Calculated properties

tetragonal Rh1 Ti2 (#139), K at the Ti position, substitution level 1/18 / r2SCAN meta-GGA / lattice constant a: 3.079 Å / lattice constant c: 9.894 Å / mean distance from the doped site to its 14 nearest neighbours: 3.005 Å / change in volume per atom: 2.848 %
Hf2TiS4Se2 (Cm) / HSE06+D3 / lattice constant a: 18.61 Å / lattice constant b: 3.589 Å / lattice constant c: 6.094 Å / density: 5.640 g/cm³ / mean distance to the nearest neighbour: 2.494 Å / β of the conventional cell: 90.21 °
gamma2-Mn5Al8 (R3m), Ir substituting for Al (next to 9 Al and 3 Mn), 1 in 16 / r2SCAN meta-GGA (remark: doubtful: the cells may be in different spin or electronic states, so their differences needn't come from the stated change) / lattice constant a: 12.63 Å / lattice constant c: 7.977 Å / mean distance from the doped site to its 12 nearest neighbours: 2.634 Å / change in volume per atom: -1.334 %
hexagonal ordered Hf₀.₅Ti₀.₅N (P6₃/mmc) / r2SCAN meta-GGA / lattice constant a: 3.094 Å / lattice constant c: 10.31 Å
HfW2TiO8 (Imm2) / r2SCAN meta-GGA / lattice constant a: 6.758 Å / lattice constant b: 6.787 Å / lattice constant c: 5.953 Å / density: 8.782 g/cm³ / mean distance to the nearest neighbour: 1.959 Å / shortest distance between two atoms: 1.923 Å
tetragonal CdZn₃S₂Te₂ (P4̄m2), point defect Cl_S, on 1 of 8 sublattice sites / r2SCAN meta-GGA / lattice constant a: 4.191 Å / lattice constant c: 11.72 Å / mean distance from the doped site to its 4 nearest neighbours: 2.644 Å / change in volume per atom: 2.227 %
rhombohedral Y₂NiZnO₆ (R3̄) / HSE06 hybrid DFT / lattice constant a: 5.429 Å / lattice constant c: 12.59 Å / density: 6.170 g/cm³ / mean distance to the nearest neighbour: 1.946 Å / shortest distance between two atoms: 1.851 Å
LiLuC2O6 (R-3), Cd substituting for Lu, 1 in 4 / r2SCAN meta-GGA / lattice constant a: 4.795 Å / lattice constant c: 15.65 Å / mean distance from the doped site to its 6 nearest neighbours: 2.287 Å / change in volume per atom: 0.095 %
rhombohedral GaAl₃As₂Sb₂ (R3m), point defect Ge_As (next to 4 Al), on 1 of 8 sublattice sites / r2SCAN meta-GGA / lattice constant a: 4.179 Å / lattice constant c: 41.45 Å / mean distance from the doped site to its 4 nearest neighbours: 2.459 Å / change in volume per atom: -0.025 %
Ru3Ir2Co (P-3m1), Pt substituting for Ir, 25% Pt / DFT (PBEsol) / lattice constant a: 2.664 Å / lattice constant c: 12.93 Å / mean distance from the doped site to its 12 nearest neighbours: 2.710 Å / change in volume per atom: 0.550 %
orthorhombic AgSe₂NbO₇ (Cmcm), point defect Al_Se, on 1 of 8 sublattice sites / r2SCAN+D3(BJ) / lattice constant a: 10.89 Å / lattice constant b: 7.435 Å / lattice constant c: 7.297 Å / mean distance from the doped site to its 3 nearest neighbours: 1.776 Å / change in volume per atom: -3.030 %
cubic Ba₂EuSbO₆ (Fm3̄m), point defect Cs_Ba, on 1 of 8 sublattice sites / DFT (PBEsol) / lattice constant a: 8.472 Å / mean distance from the doped site to its 12 nearest neighbours: 3.106 Å / change in volume per atom: -0.189 %
orthorhombic LaAt₃ (Cmcm) / r2SCAN+D3(BJ) / lattice constant a: 4.498 Å / lattice constant b: 14.61 Å / lattice constant c: 10.40 Å / density: 7.471 g/cm³ / mean distance to the nearest neighbour: 3.342 Å / mean spacing of the layers: 7.305 Å
trigonal Sn₃GeSSe₇ (P3m1), point defect Te_Se (site 7 of 7), on 1 of 28 sublattice sites / r2SCAN+D3(BJ) / lattice constant a: 3.762 Å / lattice constant c: 24.72 Å / mean distance from the doped site to its 3 nearest neighbours: 2.860 Å / change in volume per atom: 0.884 %
tetragonal Hf₂FeIr₂CoGa₂ (P4̄m2) / DFT (PBEsol) / lattice constant a: 4.330 Å / lattice constant c: 6.154 Å
D022 TaPd3 (I4/mmm), Ti substituting for Pd (site 1 of 2), 1 in 27 / r2SCAN meta-GGA / lattice constant a: 3.907 Å / lattice constant c: 7.990 Å / mean distance from the doped site to its 12 nearest neighbours: 2.785 Å / change in volume per atom: 0.413 %
β-InSe (P6₃/mmc), point defect Hg_In, on 1 of 16 sublattice sites / r2SCAN+D3(BJ) / lattice constant a: 4.041 Å / lattice constant c: 16.72 Å / mean distance from the doped site to its 4 nearest neighbours: 2.704 Å / change in volume per atom: -0.864 %
CuTa2O6 (Immm), Li substituting for Cu (site 2 of 2), 1 in 4 / r2SCAN meta-GGA / lattice constant a: 7.429 Å / lattice constant b: 7.550 Å / lattice constant c: 7.563 Å / mean distance from the doped site to its 4 nearest neighbours: 2.057 Å / change in volume per atom: -0.281 %
Ta3B2 (P4/mbm), Ca substituting for Ta (12-fold site), 1 in 18 / r2SCAN meta-GGA / lattice constant a: 6.210 Å / lattice constant c: 3.302 Å / mean distance from the doped site to its 12 nearest neighbours: 2.770 Å / change in volume per atom: 1.376 %
Mn3Fe3Co2Ni2 (P4mm), Cu substituting for Ni (site 1 of 2), 25% Cu / DFT (PBEsol) (remark: doubtful) / lattice constant a: 2.438 Å / lattice constant c: 17.64 Å / mean distance from the doped site to its 12 nearest neighbours: 2.495 Å / change in volume per atom: 1.017 %
tetragonal HgAs₂ (I4₁22) / r2SCAN meta-GGA / lattice constant a: 8.070 Å / lattice constant c: 4.812 Å / density: 7.428 g/cm³ / mean distance to the nearest neighbour: 2.545 Å / mean distance from Hg to its 4 nearest neighbours: 2.756 Å
tetragonal CoNi₃CuAl₅ (P4mm), point defect Pt_Ni (site 1 of 3), on 1 of 12 sublattice sites / DFT (PBEsol) / lattice constant a: 2.871 Å / lattice constant c: 14.55 Å / mean distance from the doped site to its 8 nearest neighbours: 2.562 Å / change in volume per atom: 1.202 %
monoclinic Bi₃SbSe₃Te₃ (Cm) / r2SCAN+D3(BJ) / lattice constant a: 7.348 Å / lattice constant b: 4.241 Å / lattice constant c: 20.22 Å
rhombohedral IrNi (R3̄m), point defect Pt_Ni, on 1 of 16 sublattice sites / r2SCAN meta-GGA / lattice constant a: 2.658 Å / lattice constant c: 12.47 Å / mean distance from the doped site to its 12 nearest neighbours: 2.656 Å / change in volume per atom: 1.169 %
rhombohedral LaRuPd₂Al₄ (R3̄m) / r2SCAN meta-GGA / lattice constant a: 4.229 Å / lattice constant c: 27.71 Å
rhombohedral LiTl₂TiCl₆ (R3̄), point defect Pb_Tl, on 1 of 8 sublattice sites / r2SCAN meta-GGA / lattice constant a: 7.043 Å / lattice constant c: 17.12 Å / mean distance from the doped site to its 12 nearest neighbours: 3.451 Å / change in volume per atom: 0.638 %
tetragonal Ti₃IrO (I4/mcm) / r2SCAN meta-GGA / lattice constant a: 5.680 Å / lattice constant c: 8.331 Å
monoclinic Mg₃YCu₈ (Cm) / r2SCAN meta-GGA / lattice constant a: 8.618 Å / lattice constant b: 4.968 Å / lattice constant c: 8.730 Å
triclinic Hf₂NbSe₃Te₃ (P1) / r2SCAN+D3(BJ) / lattice constant a: 3.755 Å / lattice constant b: 7.585 Å / lattice constant c: 9.302 Å / density: 7.322 g/cm³ / mean distance to the nearest neighbour: 2.697 Å / mean distance from Nb to its 6 nearest neighbours: 2.722 Å
tetragonal Nb₅MoSn₂ (P4̄m2) / r2SCAN meta-GGA / lattice constant a: 5.255 Å / lattice constant c: 5.280 Å / density: 9.087 g/cm³ / mean distance to the nearest neighbour: 2.699 Å / mean distance from Mo to its 14 nearest neighbours: 3.053 Å
cubic pyrochlore Ca₂Nb₂O₇, point defect Ba_Nb, on 1 of 8 sublattice sites / r2SCAN meta-GGA / lattice constant a: 10.56 Å / mean distance from the doped site to its 6 nearest neighbours: 2.585 Å / change in volume per atom: 3.729 %
rhombohedral GeBi₂Te₄ (R3̄m), point defect Mo_Ge, on 1 of 4 sublattice sites / r2SCAN+rVV10 / lattice constant a: 4.329 Å / lattice constant c: 41.78 Å / mean distance from the doped site to its 6 nearest neighbours: 2.878 Å / change in volume per atom: -0.719 %